r2SCAN predicts that Mg2 Rh3 Sb1 (P-3m1) has a plasma frequency of 4.03 eV, a rms Fermi velocity of 5.35 ×10⁵ m/s, a resistivity times mean free path of 19.3 ×10⁻¹⁶ Ω m², a lowest plasma frequency of 3.95 eV, a highest plasma frequency of 4.19 eV and a resistivity times mean free path along best axis of 19.2 ×10⁻¹⁶ Ω m².
r2SCAN shifted to the HSE06 gap predicts that Ag1 Ba1 S3 Sc1 (Cmcm) has a refractive index at 589 nm (along a) of 2.78, a refractive index at 589 nm (along b) of 2.63 and a refractive index at 589 nm (along c) of 2.78.